First-principles data

| crystal | symmetry | case | method | HSE06 germanium donor ionization energy [eV] | HSE06 defect acceptor level above the VBM [eV] | distance of the deepest charge transition level from the closer band edge, calculated with HSE06 [eV] |
|---|---|---|---|---|---|---|
| Al2OTe2 | P-3m1 | Ge on Al's site | the study of a defect in HSE06 (with r²SCAN+rVV10's lattice and size correction) | 1.52 | 2.12 | 1.52 |